Simulation summary

compound; symmetry; case; method; enthalpy of dissolution per Ir atom [eV]; enthalpy of dissolution per Ir atom at saturation [eV]; Ir impurity relaxation volume Ω_rel [Å3]
Ti4AlC3; P6_3/mmc; dilute Ir impurity; r2SCAN meta-GGA; -0.10; 1.80; -3.7
ZrTi4N; C2/c; dilute Ir impurity; r2SCAN meta-GGA; -1.50; 1.23; -10.4